First-principles data

Mg3CaF8 [Pm-3m] by DFT-r2SCAN (remark: doubtful: it includes the strain energy of another functional's geometry) -> energy of mixing from CaF2 and MgF2 in the Fm-3m structure 41.33 meV/atom